Computed values

- Si: silicon with 2 O and 1 H added, in charge state −1, structure c03d08: PBEsol energy referenced to the starting point -0.76 eV